First-principles data

Cd in the Ag matrix at 400 °C | PBEsol barriers and modes in the five-frequency model | common logarithm of the diffusion constant of the solute in cm²/sec -14.61
Au4Ca3 (R-3, No. 148) | GGA-PBE | atomic volume 23.8 Å³/atom
SnSe:Na (35% SnS, [Na] = 10^17 cm⁻³, growth temperature 480 °C, anion share 1) | VASP (PBEsol with hybrid band edges) | log10 p (cm^-3) 19.05 | decimal logarithm of the compensation charge density in cm⁻³ 12.93 | decimal logarithm of the solubility in atoms per cubic centimetre 20.07 | supersaturation (μ − μ_sat) -0.639 eV
Sc2AgNaO4 (R-3m, No. 166) | r²SCAN | mass per unit volume 4.89 g cm⁻³ | energy above the convex hull of competing phases 58 meV/atom | atomisation energy per atom 5.67 eV per atom
hafnium germanate(001) (I41/a, No. 88) | r²SCAN | E_vac − E_VBM 7.88 eV
4H-SiC, doped with 10^19.3 cm⁻³ Al, grown at 1350 °C with anion share 0.6 and 10^−1 bar of hydrogen | VASP (PBEsol) (remark: hydrogen from H2 or its compound with the anion, whichever gives it the lower chemical potential) | log10 p (cm^-3) 18.54 | acceptor ionization energy 0.160 eV | decimal logarithm of the compensation charge density in cm⁻³ 14.04 | supersaturation (μ − μ_sat) -0.226 eV
CaSiF6 (R-3) | HSE06+D3 | E_f -3.69 eV per atom; vs measured: CaSiF6 (tetragonal): formation enthalpy = -2824 kJ/mol, or -3.659 eV/atom (298.15 K)
Li6S3O8 (C2, No. 5) | r²SCAN | E_f -1.90 eV per atom
BeZnTe2 (Pna21, No. 33) | HSE | E_f -0.55 eV per atom
BiRbF4 (I41/amd, No. 141) | r²SCAN | mass per unit volume 5.90 g cm⁻³ | energy above the convex hull of competing phases 53 meV/atom; vs measured: BiRbF4 (Fm-3m): density = 6.3 g/cm³
GeTe3 (C2/m) | r2SCAN+rVV10 | E_f 0.04 eV per atom
threefold vacancy beside La in HfO2 at Δμ(O) = −2 eV | VASP (PBEsol, Makov-Payne) | energy depth of the first captured electron 1.32 eV | ionic relaxation energy for the first excess electron 0.913 eV | binding energy E_bind 1.05 eV
RbTe2O4Cl (P4/mmm) | r2SCAN+rVV10 | net magnetic moment μ 0.00 μB/atom
Tm3Cu4Sn4 (C2/m), (20-1) surface | RPBE | nitrogen adsorption energy calculated with the RPBE functional -0.08 eV
21 µm of 3C-C, doped to 2e15 cm⁻³ | Band-to-band tunnelling model with HSE06 gap and PBE momentum matrix elements (remark: an upper limit) | log₁₀ of the tunnelling current density Jt at the breakdown voltage -20 A/cm²
sulfur-bridged dimer HO–Si(NH)–S–Si–Cl on a surface strained by +2% | Quantum ESPRESSO (PBE, equivalent core) | N 1s XPS peak shift -1.33 eV | ΔEB(Si 2p) of the right atom 1.16 eV